Simulation summary

1. Hf$_{2}$RuIn (space group P4/mmm): r2SCAN meta-GGA ⟨ε$_{2}$^inter⟩ (800–2500 nm) 22
2. Sc$_{3}$Zn$_{4}$Ge$_{4}$ (space group C2/m): r2SCAN meta-GGA average net Bader charge per Sc atom 1.51 e, average net Bader charge per Zn atom -0.09 e, average net Bader charge per Ge atom -1.04 e